DFT results

substitutional carbon (C_O) with additional fluorine near the a-Al₂O₃/a-InGaZnO₄ heterointerface, d_int = 2.8 Å (in a-InGaZnO₄, from interface #1)
functional: HSE06
remark: one site in one model
net spin moment of the cell at charge +3: 0.00 μB

reaction Ni(acac)* → Ni(CH3C(O)CHC(CH2)O)* + H* on Si-terminated NiSi2(111), acac: acetylacetonate
functional: RPBE//rev-vdW-DF2
remark: this method puts whole depositions too far uphill
ΔE of reaction with adsorbates at infinite separation: 0.00 eV

F-doped silicon oxide (SiOF) with 7 at.% F (amorphous Si₃₆F₈O₆₈ model), one H2 molecule, at the bottleneck found in one amorphous cell, encircled by 8 Si and 8 O atoms, centered 1.83 Å from the closest unperturbed network atom, H and F making the closest contact at 2.09 Å
functional: r²SCAN+rVV10
remark: the glass is a bond-switching model
jump distance: 5.9 Å
net displacement of the most displaced host atom in the barrier-crossing event: 0.5 Å
Em of that single hop from its higher-energy site (coarser settings): 0.15 eV
energy barrier for that single jump from its lower-energy side at coarser settings: 0.49 eV

Cu* + AlH₃Cl* → CuH* + AlH₂Cl* on Al-terminated θ-CuAl₂(001)
functional: rev-vdW-DF2
remark: the saddle has no imaginary mode on a rigid slab
Al–H distance in the transition state, breaking bond: 1.79 Å
r(H···Cu) of the newly forming bond in the transition structure: 2.43 Å
transition-state net Bader charge of the adsorbate: -1.80 e
ZPVE correction to the forward barrier height: -0.02 eV

gas-phase reaction cyclo[CH(CH3)CH2CH2CH2CH2CH2] → cyclo[CH2CH2CH2CH2CH2CH] + CH3
functional: a collision-limit estimate on CCSD(T)//PBE0-D3(BJ) with Lindemann falloff
remark: not checked against measurements
log10 of the upper limit to the rate constant in s⁻¹ at 300 °C in 100 Pa of N₂: -14.4

substitutional hydrogen on an oxygen site, H_O, in amorphous indium gallium zinc oxide (In:Ga:Zn = 1:1:4), charge 0, H coordinated by 2 Zn (1.60 Å, 1.89 Å), nearest-neighbour O of H at 2.78 Å
functional: r2SCAN
remark: a learned potential made the glass
Bader charge on H: -0.41 e

gas-phase dissociative ionization e⁻ + AlH(nBu) → Al(nBu)⁺ + H + 2 e⁻
functional: CCSD(T)//ωB97X-D3(BJ)
remark: not checked against measurements
0 K thermochemical limit for the reaction: 9.29 eV

gas-phase dissociative electron attachment e⁻ + InMe(NHtBu) → InMe⁻ + NHtBu
functional: r²SCAN-D4//ωB97X-D3(BJ)
remark: not checked against measurements
0 K thermochemical limit for the reaction: 1.08 eV

bare, unpassivated NiSi(010) (space group No. 62, Pnma setting, b shortest), N atom (in C6H18N3Si; bonded to 2 C and Si, and to Si of the surface) of reacted SiH(NMe2)3 (split into C6H18N3Si (on Si) and H (on Ni)), adsorbate coverage of 0.89 per nm²
functional: RPBE ΔSCF on r²SCAN+rVV10 geometries
remark: its lab check passed, but had no case like this; the thin slab distorts; the surface is metastable, as it has a lower form; other products may be lower
binding energy Eb of the nitrogen 1s level with respect to the Fermi energy after calibration to one experimental line: 400.14 eV

a-Si:H (10% H, H₁₂Si₁₀₈ cell), reaction Si-H + HF → Si-F + H2 of one molecule with one Si-H bond, at one 1.49 Å bond picked for a low transition state, with the attacked Si bonded to H at 1.49, H at 1.49, Si at 2.30 and Si at 2.30 Å, and the leaving H to Si at 1.49 Å, the 2nd of 2 such
functional: PBE0-D3(BJ) on r²SCAN+rVV10 geometries
remark: not checked against measurements; a learned potential made the glass; some cells of the glass have a lower form
pre-reactive complex energy relative to the separated reactants (free molecule and empty glass): -0.33 eV

F adsorbed on clean Si(100)-p(2×2) with tilted dimers, 3.4 atoms/nm², periodic surface cell, 1.18 nm² in area
functional: r²SCAN+rVV10
avg. Bader partial charge prior to modification, surface Si binding 1 added F: -0.01 e
mean QTAIM (Bader) atomic charge of surface Si in the modified surface, 1 added F attached: 0.87 e
mean interatomic distance, prior to modification, along the Si–Si back bonds that stay intact, for surface Si binding 1 added F: 2.352 Å
average length of the unbroken Si–Si back bonds after surface modification, for surface Si atoms with 1 added F attached: 2.376 Å

monoclinic HfO₂, Taᵢ center, charge -2, spin 1/2, about C1 symmetry, nucleus: Hf with 7 O at 2.03 to 2.24 Å, 5.23 Å from the atom with the most spin
functional: r²SCAN on HSE06 geometries
remark: this charge is never the stable one
N↑ − N↓ in the atom's Voronoi cell: 0.015 electrons

amorphous In-Ga oxide (In:Ga = 1:5), O atom (bonded to 3 Ga; 2.18 Å from the defect) at an O vacancy holding two H (charge 0; as two H on metals; the missing O was bonded to 3 Ga; nearest metals Ga at 2.0 Å, Ga at 2.0 Å, Ga at 2.5 Å, Ga at 3.2 Å and Ga at 3.6 Å)
functional: HSE06 on r²SCAN geometries
remark: such values missed their lab check; a learned potential made the glass
¹⁷O quadrupolar coupling constant C_Q: 7.82 MHz

Si₄O₅N₂/Si(001) interface, Si dangling bond (backed by three Si, a centre of the Pb family) with added H near the interface, 0.9 Å from interface 1 on the Si side
functional: HSE06
remark: one site in one model; a lower structure may be missing; this method missed its lab check
E_bind (EF at Si VBM, relative to interstitial H at 5.5 Å depth in Si, positive = bound): 1.64 eV
hydrogen binding energy relative to its interstitial position 5.5 Å into the silicon (Fermi energy at the centre of the Si band gap, positive if favourable): 2.20 eV
hydrogen binding energy relative to its interstitial position 5.5 Å into the silicon (Fermi energy at the conduction-band minimum of Si, positive if favourable): 2.13 eV

3C-SiC, La_Si center, uncharged, spin magnetic moment 1 μB
functional: r²SCAN + T-matrix and Boltzmann transport
remark: this method missed its lab check; leaves out scattering by the defect's spin or reorientation; may not be converged in the phonon mesh
300 K lattice thermal conductivity at a defect density of 1E17 cm-3: 500 W m-1 K-1
lattice thermal conductivity κL (300 K, 1e18 defects/cm³): 473 W m-1 K-1
phonon thermal conductivity at 300 K and a defect density of 1 × 10¹⁹ cm⁻³: 357 W m-1 K-1
κ_latt(300 K) at a defect concentration of 1×10²⁰ cm⁻³: 153 W m-1 K-1

Cl–Cs pair (neutral atoms, isolated), lowest electronic state obtained, classical binary collision, repulsive part of the potential only, chlorine on cesium at rest, incident energy in the lab frame
functional: scalar-relativistic r²SCAN
remark: not checked against measurements
nuclear contribution to the stopping cross section at 127 eV: 209 eV Å²
nuclear contribution to the stopping cross section at 380 eV: 368 eV Å²
nuclear contribution to the stopping cross section at 1267 eV: 595 eV Å²
nuclear contribution to the stopping cross section at 3800 eV: 858 eV Å²

[010]-tilt symmetric (105) grain boundary in WSi₂ (C11b structure)
functional: r2SCAN
minimum Si-Si distance: 2.30 Å
closest Si-W approach: 2.43 Å
minimum W-W distance: 3.15 Å

interstitial H near the interface of Si3N4 on Si(001), 0.2 Å into the Si from interface 2, bonded to 1 N at charge +1, bonded to 1 Si at charge -1, Fermi level at the VBM of Si, against H2 molecules
functional: HSE06
remark: one site in one model; its depth differs with its charge; not checked against measurements
E_form(q = +1): -1.42 eV

freestanding AlN thin film with (0001) orientation and 3 cation layers derived from the wurtzite structure (P63mc), bare, faces named by its polarization as cut
functional: r²SCAN on r²SCAN+rVV10 geometries
remark: not checked against measurements; the film left that phase as it relaxed, and what it became depends on the search
surface excess energy per unit area relative to the parent crystal, averaged over both sides: 1.873 J/m2
total energy with respect to the bulk wurtzite structure (space group P63mc): 649.3 meV per cation
electron potential energy in vacuum outside the positive polar surface minus that outside the negative one: 0.00 eV

anatase TiO₂ (I4₁/amd, #141), Si_O center, growth conditions chosen to minimise the dopant's formation energy, chemical potentials of -1.08 eV (Si) and -3.99 eV (O) referenced to the elements
functional: r²SCAN with HSE06 band edges + a hydrogenic model with r²SCAN's band mass
remark: not checked against measurements
energy of formation for net charge +3 with the electron chemical potential at the VBM: -8.54 eV
energy of formation for net charge +2 with the electron chemical potential at the VBM: -4.95 eV
energy of formation for net charge +1 with the electron chemical potential at the VBM: -1.33 eV
energy of formation for net charge 0 with the electron chemical potential at the VBM: 2.29 eV

amorphous SiO₂ bearing 4.1 OH per nm², with adsorbed PH₃, molecular adsorption, coverage 0.69 nm⁻²
functional: r²SCAN+rVV10
remark: one small patch, and a learned potential made the glass; the surface is metastable, as it has a lower form
surface preparation energy (distortion to the adsorption geometry): 0.02 eV
deformation energy of the adsorbate: 0.02 eV
interaction energy between the deformed adsorbate and the deformed surface: -0.52 eV
nonlocal vdW term of the adsorption energy: -0.15 eV
ΔZPVE upon adsorption: 0.06 eV
highest adsorbate harmonic frequency: 2464 cm-1

Ga₂O₃ in the amorphous phase, Ga atom (bonded to 5 O; 2.46 Å from the defect) at interstitial H (charge -1; as a hydroxyl; nearest metals Ga at 2.4 Å, Ga at 2.5 Å, Ga at 2.5 Å, Ga at 2.6 Å and Ga at 2.7 Å)
functional: HSE06 on r²SCAN geometries
remark: such values missed their lab check; a learned potential made the glass; metals trap two of the electrons, and in HSE06 such forms are almost never as stable as charge +1; includes a lasting rearrangement of the glass
⁷¹Ga NMR quadrupolar coupling parameter C_Q: -13.3 MHz

oxygen interstitial in melt-quenched amorphous InGaZnO₄ (270 K/ps), at a site where it rests at charge 0 as a peroxide ion, with O bonded to In at 2.18 Å, In at 2.21 Å, and O bonded to In at 2.11 Å
functional: r2SCAN
remark: a learned potential made the glass; not checked against measurements, and a related check on crystals missed; a single hole may be bound too weakly; one site in one model
effective two-electron correlation energy (U_eff): -0.63 eV

an isolated pair of neutral V and Cs atoms, lowest electronic state found, relative to the separate atoms
functional: scalar-relativistic r²SCAN
remark: not checked against measurements
interaction energy ΔE_int at 0.7 Å: 645.7 eV
interaction energy ΔE_int at 0.8 Å: 407.5 eV
interaction energy ΔE_int at 0.9 Å: 267.9 eV